reaction Ru(C2H5)Cp(CO)2* + H* → RuCp(CO)2* + C2H6* on Ru(10-11)
functional: harmonic transition-state theory on RPBE//rev-vdW-DF2
remark: the barrier may be far too high, as the path may not begin at the reactant's lowest pose
log10 of the forward rate constant in site⁻¹ s⁻¹ at 200 °C and unit coverages: -2.6
log10 of the forward rate constant in site⁻¹ s⁻¹ at 300 °C and unit coverages: 0.3
log10 of the forward rate constant in site⁻¹ s⁻¹ at 400 °C and unit coverages: 2.3
300 °C reverse rate constant per site at unit coverages, log10(k/s⁻¹): -12.8

the reaction Rh(EtCp)(chd)* → Rh(chd)* + (EtCp)* on Rh(111) precovered with 10.2 H per nm², 1.57 nm² cell, chd: 1,3-cyclohexadiene
functional: harmonic transition-state theory on r2SCAN+rVV10//rev-vdW-DF2
remark: the same calculation in rev-vdW-DF2 missed its lab check on clean surfaces' barriers; DFT didn't follow the whole path; the saddle is mainly another motion than the bond's breaking; the slab's lower magnetic state isn't used; may be too fast, as any rise to the separated fragments isn't counted
log10 of the rate constant of the forward reaction in s⁻¹ at 200 °C: 8.2
log10 of the rate constant of the forward reaction in s⁻¹ at 300 °C: 8.9
log10 of the rate constant of the forward reaction in s⁻¹ at 400 °C: 9.3